Calculated properties

aqueous conversion of [Sr(H3SiO4)(OH)(H2O)6] (distorted dodecahedral, singlet, ligand bound by 1 OH, protonated at O ×2 and coordinated O) to [Sr(H3SiO4)(OH)(H2O)5] (pentagonal bipyramidal, singlet, ligand bound by 1 O, protonated at O ×3), balanced by liquid water; ligand, in any protonation state: silicate
functional: ωB97M-V/SMD//B3LYP-D4 with no outer waters
remark: not checked against measurements
ΔG°(25 °C): -5.4 kJ/mol

gaseous Ru(PMe3), name: (trimethylphosphine)ruthenium
functional: binary-encounter-Bethe (BEB) theory on G0W0 levels//ωB97X-D3(BJ)
remark: not checked against measurements
50 eV total electron ionisation (EI) cross-section: 23.4 Å²
70 eV total electron ionisation (EI) cross-section: 23.8 Å²
100 eV total electron ionisation (EI) cross-section: 22.5 Å²
200 eV total electron ionisation (EI) cross-section: 17.3 Å²
500 eV total electron ionisation (EI) cross-section: 9.93 Å²
1000 eV total electron ionisation (EI) cross-section: 5.97 Å²